CsInBr2 in R-3m, No. 166 by PET-OMAD-S (machine-learned potential) → VRH shear modulus G 6.09 GPa, Hill Young's modulus E_H 16.26 GPa, C11 25.08 GPa, C12 12.36 GPa, C13 13.69 GPa, C33 18.94 GPa
Zr5C2N3 in P-6m2 by PET-OMat-S (machine-learned potential) → VRH shear modulus G 61.76 GPa, Hill Young's modulus E_H 168.0 GPa, C11 337.1 GPa, C12 134.3 GPa, C13 85.56 GPa, C33 528.7 GPa